crystal & space group & system & functional & remark & result \\
\hline
CaAgAl$_{6}$ & P4/mmm, No. 123 & - & r²SCAN & - & unit-cell parameter a 4.269 angstrom; unit-cell edge length c 8.731 angstrom \\
HfTi$_{2}$O & Cmmm, No. 65 & - & r²SCAN & - & unit-cell parameter a 4.629 angstrom; unit cell dimension b 8.332 angstrom; unit-cell edge length c 3.008 angstrom; density 8.310 g/cm³; average distance from each atom to its closest neighbor 2.139 angstrom; shortest nearest-neighbor distance 2.080 angstrom \\
Sc6Ge2PTe3 & C2/m & - & r²SCAN & - & unit-cell parameter a 6.894 angstrom; unit cell dimension b 11.94 angstrom; unit-cell edge length c 7.054 angstrom; density 5.013 g/cm³; average distance from each atom to its closest neighbor 2.764 angstrom; conventional unit-cell parameter β 109.0 ° \\
In$_{2}$AlSb$_{3}$ & Cmc2$_{1}$, No. 36 & - & GGA-PBEsol & - & unit-cell parameter a 5.889 angstrom; unit cell dimension b 6.157 angstrom; unit-cell edge length c 16.94 angstrom; density 6.726 g/cm³; average distance from each atom to its closest neighbor 2.918 angstrom; shortest nearest-neighbor distance 2.845 angstrom \\
ZrInSn & Cmcm, No. 63 & - & r²SCAN & - & unit-cell parameter a 4.170 angstrom; unit cell dimension b 15.57 angstrom; unit-cell edge length c 4.197 angstrom; density 7.915 g/cm³; average distance from each atom to its closest neighbor 2.971 angstrom; shortest nearest-neighbor distance 2.960 angstrom \\
fergusonite-type EuTaO₄ & - & chlorine-on-oxygen substitution (Cl_O) (3-fold site), on 1 of 16 sublattice sites & GGA-PBEsol & - & unit-cell parameter a 7.131 angstrom; unit cell dimension b 11.32 angstrom; unit-cell edge length c 5.129 angstrom; mean dopant–nearest-neighbour distance 2.439 angstrom; ΔV/V (per-atom volumes) 5.984 % \\
K$_{2}$CuO$_{2}$ & - & (110)-oriented film, around 11 Å in thickness, indices relative to the ordered structure's axes & GGA-PBEsol & - & unit-cell parameter a 5.471 angstrom; unit cell dimension b 12.87 angstrom; average distance from each atom to its closest neighbor 2.101 angstrom; thickness d from the bottommost to the topmost atom 8.162 angstrom \\
BiSbTe3 & R3m & - & r²SCAN+D3(BJ) & - & unit-cell parameter a 4.337 angstrom; unit-cell edge length c 31.14 angstrom; density 7.007 g/cm³; average distance from each atom to its closest neighbor 3.060 angstrom; average spacing between neighboring layers 10.38 angstrom \\
Cd3Zn3SSe5 & P3m1 & - & r²SCAN & - & unit-cell parameter a 4.119 angstrom; unit-cell edge length c 20.56 angstrom \\
CsHgInCl6 & P312 & - & HSE & - & unit-cell parameter a 6.834 angstrom; unit-cell edge length c 7.783 angstrom; density 3.487 g/cm³; average distance from each atom to its closest neighbor 2.662 angstrom; shortest nearest-neighbor distance 2.536 angstrom \\
AlIn$_{14}$Ga$_{9}$Se$_{24}$ & P31m, No. 157 & - & r²SCAN+D3(BJ) & - & unit-cell parameter a 6.763 angstrom; unit-cell edge length c 33.21 angstrom \\
La$_{2}$ScTe$_{2}$S$_{2}$ & I4/mmm, No. 139 & - & r²SCAN & - & unit-cell parameter a 4.838 angstrom; unit-cell edge length c 16.47 angstrom \\
MnCo2Ni4 & Cm & - & r²SCAN & - & unit-cell parameter a 4.345 angstrom; unit cell dimension b 2.511 angstrom; unit-cell edge length c 14.25 angstrom; density 8.751 g/cm³; average distance from each atom to its closest neighbor 2.481 angstrom; average distance d$_{avg}$ from Mn to the 12 nearest atoms 2.512 angstrom \\
MgCd2SeTe2 & Imm2 & Al substituting for Cd (next to 2 Se and 2 Te), 1 in 10 & r²SCAN & - & unit-cell parameter a 4.498 angstrom; unit cell dimension b 4.558 angstrom; unit-cell edge length c 18.86 angstrom; average distance from the dopant site to its 4 nearest neighbors 2.563 angstrom; ΔV/V (per-atom volumes) -0.161 % \\
Ba3MnGe2O8 & P-3m1 & - & r²SCAN & - & unit-cell parameter a 5.778 angstrom; unit-cell edge length c 7.424 angstrom \\
Ta$_{2}$NbMoSe$_{8}$ & P$\bar{6}$m2, No. 187 & Sb$_\text{Nb}$ center, 1 out of 4 & r²SCAN+D3(BJ) & - & unit-cell parameter a 3.439 angstrom; unit-cell edge length c 25.91 angstrom; average distance from the dopant site to its 6 nearest neighbors 2.734 angstrom; ΔV/V (per-atom volumes) 1.513 % \\
cubic CaSiO$_{3}$ perovskite & Pm$\bar{3}$m, No. 221 & Fe$_\text{Si}$ center, 1 out of 8 & r²SCAN & - & unit-cell parameter a 3.600 angstrom; average distance from the dopant site to its 6 nearest neighbors 1.881 angstrom; ΔV/V (per-atom volumes) 2.488 % \\
Y$_{2}$HfN$_{3}$ & P$\bar{3}$m1, No. 164 & - & r²SCAN & - & unit-cell parameter a 3.345 angstrom; unit-cell edge length c 8.307 angstrom \\
Co$_{2}$ZrSi$_{2}$ & I4/mmm, No. 139 & Cd$_\text{Co}$ center, 10% Cd doping & r²SCAN & - & unit-cell parameter a 3.753 angstrom; unit-cell edge length c 9.754 angstrom; average distance from the dopant site to its 4 nearest neighbors 2.442 angstrom; ΔV/V (per-atom volumes) 3.461 % \\
MoIr$_{2}$Co & Cmcm, No. 63 & Ni$_\text{Co}$ center, 1 out of 8 & r²SCAN & - & unit-cell parameter a 5.406 angstrom; unit cell dimension b 9.294 angstrom; unit-cell edge length c 4.280 angstrom; average distance from the dopant site to its 12 nearest neighbors 2.667 angstrom; ΔV/V (per-atom volumes) 0.142 % \\
IrRhNi2 & I-4m2 & - & r²SCAN & - & unit-cell parameter a 3.622 angstrom; unit-cell edge length c 7.468 angstrom; density 13.99 g/cm³; average distance from each atom to its closest neighbor 2.561 angstrom; shortest nearest-neighbor distance 2.561 angstrom \\
MoS$_{2}$Cl$_{3}$ & P2$_{1}$/c, No. 14 & - & r²SCAN+D3(BJ) & - & unit-cell parameter a 6.174 angstrom; unit cell dimension b 7.226 angstrom; unit-cell edge length c 13.31 angstrom \\
chalcopyrite ZnSnSb$_{2}$ & - & C$_\text{Sb}$ center, 1 out of 16 & r²SCAN & doubtful: the k-mesh, or the interpolation on it, may be too coarse & unit-cell parameter a 6.261 angstrom; unit-cell edge length c 12.27 angstrom \\
VWS₃Se & Imm2 & Cl_S center (site 2 of 3), on 1 of 12 sublattice sites & r²SCAN+D3(BJ) & - & unit-cell parameter a 3.198 angstrom; unit cell dimension b 24.93 angstrom; unit-cell edge length c 5.536 angstrom; average distance from the dopant site to its 3 nearest neighbors 2.432 angstrom; ΔV/V (per-atom volumes) -0.046 % \\
tausonite (SrTiO$_{3}$) & - & Re$_\text{Sr}$ center, 1 out of 8 & HSE & doubtful: the cell's symmetry or starting geometry may have kept it from a lower structure & unit-cell parameter a 3.889 angstrom; average distance from the dopant site to its 12 nearest neighbors 2.747 angstrom; ΔV/V (per-atom volumes) -0.427 % \\
Cd$_{2}$ZnO$_{3}$ & Imm2, No. 44 & Sb$_\text{Cd}$ center, 1 out of 10 & r²SCAN & - & unit-cell parameter a 3.409 angstrom; unit cell dimension b 10.47 angstrom; unit-cell edge length c 4.934 angstrom; average distance from the dopant site to its 4 nearest neighbors 2.103 angstrom; ΔV/V (per-atom volumes) 0.307 % \\
ordered Mg$_{0.25}$Zn$_{0.75}$S$_{0.25}$Se$_{0.75}$ & Cm, No. 8 & Au$_\text{Mg}$ center, 1 out of 4 & r²SCAN & - & unit-cell parameter a 14.76 angstrom; unit cell dimension b 4.000 angstrom; unit-cell edge length c 6.916 angstrom; average distance from the dopant site to its 4 nearest neighbors 2.528 angstrom; ΔV/V (per-atom volumes) -0.202 % \\
Mg$_{2}$Zn$_{5}$S$_{6}$Se & R3m, No. 160 & In$_\text{Zn}$ center (site 5 of 5), 1 out of 15 & r²SCAN & - & unit-cell parameter a 3.921 angstrom; unit-cell edge length c 67.34 angstrom; average distance from the dopant site to its 4 nearest neighbors 2.645 angstrom; ΔV/V (per-atom volumes) 2.144 % \\
Au$_{5}$Ag$_{4}$In$_{6}$ & Cm, No. 8 & - & GGA-PBEsol & - & unit-cell parameter a 7.737 angstrom; unit cell dimension b 4.455 angstrom; unit-cell edge length c 19.25 angstrom \\
ScBiS2 & C2/c & - & r²SCAN & - & unit-cell parameter a 16.94 angstrom; unit cell dimension b 3.684 angstrom; unit-cell edge length c 6.394 angstrom; density 5.335 g/cm³; average distance from each atom to its closest neighbor 2.611 angstrom; conventional unit-cell parameter β 97.19 ° \\
MgY$_{4}$Ag$_{5}$ & P4/mmm, No. 123 & - & r²SCAN & - & unit-cell parameter a 3.594 angstrom; unit-cell edge length c 17.66 angstrom \\
ordered CdS$_{0.5}$Se$_{0.5}$ & Pmm2, No. 25 & - & r²SCAN & - & unit-cell parameter a 4.248 angstrom; unit cell dimension b 12.77 angstrom; unit-cell edge length c 5.997 angstrom \\